First-principles data

clean Si(001)-(2×1), reaction AsH3(g) → AsH2* + H* (dissociative adsorption) at the two atoms of one dimer (bare Ge and bare Ge), 2.36 nm² cell / transition-state theory on RPBE//r2SCAN+rVV10 (remark: r2SCAN+rVV10 missed its lab check on barriers; the adsorbed state is at another site) / log10 of the rate coefficient in s⁻¹ for crossing the barrier out of the adsorbed state at 400 °C: 6.9 / log10 of the rate coefficient in s⁻¹ for crossing the barrier out of the adsorbed state at 600 °C: 8.2 / log10 of the rate coefficient in s⁻¹ for crossing the barrier out of the adsorbed state at 800 °C: 9.0